Simulation summary

the gas-phase protolysis PtH(CH3)(cod) + H2 → PtH2(cod) + CH4, cod: 1,5-cyclooctadiene | transition-state theory with Eckart tunneling on ωB97M-V//ωB97X-D3(BJ) (remark: this method missed its lab check on rates) | log10 of the rate constant in cm³ molecule⁻¹ s⁻¹ (100 °C, high-pressure limit) -26.5 | log10 of the rate constant in cm³ molecule⁻¹ s⁻¹ (200 °C, high-pressure limit) -23.6 | log10 of the rate constant in cm³ molecule⁻¹ s⁻¹ (300 °C, high-pressure limit) -21.6 | log10 of the rate constant in cm³ molecule⁻¹ s⁻¹ (400 °C, high-pressure limit) -20.3
homogeneous gas reaction in which WH2(CH3)4 and SiH4 swap ligands to yield WH3(CH3)3 and SiH3CH3 | transition-state theory with Eckart tunneling on ωB97M-V//ωB97X-D3(BJ) (remark: not checked against measurements; part of the path wasn't followed, so the barrier may be higher) | log10 of the rate constant in cm³ molecule⁻¹ s⁻¹ (100 °C, high-pressure limit) -21.1 | log10 of the rate constant in cm³ molecule⁻¹ s⁻¹ (200 °C, high-pressure limit) -19.8 | log10 of the rate constant in cm³ molecule⁻¹ s⁻¹ (300 °C, high-pressure limit) -18.9 | log10 of the rate constant in cm³ molecule⁻¹ s⁻¹ (400 °C, high-pressure limit) -18.2
homogeneous gas reaction in which GeCl(CH3)3 and Al(CH3)3 swap ligands to yield Ge(CH3)4 and Al(CH3)2Cl | transition-state theory with Eckart tunneling on r²SCAN-D4//ωB97X-D3(BJ) (remark: not checked against measurements) | log10 of the rate constant in cm³ molecule⁻¹ s⁻¹ (100 °C, high-pressure limit) -23.8 | log10 of the rate constant in cm³ molecule⁻¹ s⁻¹ (200 °C, high-pressure limit) -22.0 | log10 of the rate constant in cm³ molecule⁻¹ s⁻¹ (300 °C, high-pressure limit) -20.7 | log10 of the rate constant in cm³ molecule⁻¹ s⁻¹ (400 °C, high-pressure limit) -19.8
gas-phase ligand exchange MoHCp(CO)3 + AlCl3 → MoHCl(CO)3 + AlCpCl2 | transition-state theory with Eckart tunneling on PW6B95-D3(BJ)//ωB97X-D3(BJ) (remark: not checked against measurements; in ωB97M-V at 300 °C it's limited by the products' separation, so only an upper bound) | log10 of the rate constant in cm³ molecule⁻¹ s⁻¹ (100 °C, high-pressure limit) -32.5 | log10 of the rate constant in cm³ molecule⁻¹ s⁻¹ (200 °C, high-pressure limit) -27.2 | log10 of the rate constant in cm³ molecule⁻¹ s⁻¹ (300 °C, high-pressure limit) -23.7 | log10 of the rate constant in cm³ molecule⁻¹ s⁻¹ (400 °C, high-pressure limit) -21.4
homogeneous gas reaction in which MoO2I2 and TiCl4 swap ligands to yield MoO2ClI and TiCl3I | transition-state theory with Eckart tunneling on ωB97M-V//ωB97X-D3(BJ) (remark: not checked against measurements) | log10 of the rate constant in cm³ molecule⁻¹ s⁻¹ (100 °C, high-pressure limit) -20.0 | log10 of the rate constant in cm³ molecule⁻¹ s⁻¹ (200 °C, high-pressure limit) -19.1 | log10 of the rate constant in cm³ molecule⁻¹ s⁻¹ (300 °C, high-pressure limit) -18.4 | log10 of the rate constant in cm³ molecule⁻¹ s⁻¹ (400 °C, high-pressure limit) -18.0
protonolysis reaction Nb(OH)F4(g) + H2O(g) → Nb(OH)2F3(g) + HF(g) | transition-state theory with Eckart tunneling on CCSD(T)//ωB97X-D3(BJ) (remark: the same calculation in ωB97M-V missed its lab check on rates; its basis overbinds saddles with such heavy atoms, so the barrier is probably too low) | log10 of the rate constant in cm³ molecule⁻¹ s⁻¹ (100 °C, high-pressure limit) -14.9 | log10 of the rate constant in cm³ molecule⁻¹ s⁻¹ (200 °C, high-pressure limit) -14.7 | log10 of the rate constant in cm³ molecule⁻¹ s⁻¹ (300 °C, high-pressure limit) -14.5 | log10 of the rate constant in cm³ molecule⁻¹ s⁻¹ (400 °C, high-pressure limit) -14.3
homogeneous gas reaction in which MoBr4 and BCl3 swap ligands to yield MoBr3Cl and BBrCl2 | transition-state theory with Eckart tunneling on r²SCAN-D4//ωB97X-D3(BJ) (remark: not checked against measurements; one step's saddle wasn't found in DFT) | log10 of the rate constant in cm³ molecule⁻¹ s⁻¹ (100 °C, high-pressure limit) -18.4 | log10 of the rate constant in cm³ molecule⁻¹ s⁻¹ (200 °C, high-pressure limit) -17.5 | log10 of the rate constant in cm³ molecule⁻¹ s⁻¹ (300 °C, high-pressure limit) -16.9 | log10 of the rate constant in cm³ molecule⁻¹ s⁻¹ (400 °C, high-pressure limit) -16.4
gas-phase protolysis MoH2(EtCp)2 + HI → MoH2(EtCp)I + EtCpH, EtCpH: 1-ethylcyclopentadiene | transition-state theory with Eckart tunneling on r²SCAN-D4//ωB97X-D3(BJ) (remark: the same calculation in ωB97M-V missed its lab check on rates) | log10 of the rate constant in cm³ molecule⁻¹ s⁻¹ (100 °C, high-pressure limit) -36.4 | log10 of the rate constant in cm³ molecule⁻¹ s⁻¹ (200 °C, high-pressure limit) -31.6 | log10 of the rate constant in cm³ molecule⁻¹ s⁻¹ (300 °C, high-pressure limit) -28.5 | log10 of the rate constant in cm³ molecule⁻¹ s⁻¹ (400 °C, high-pressure limit) -26.2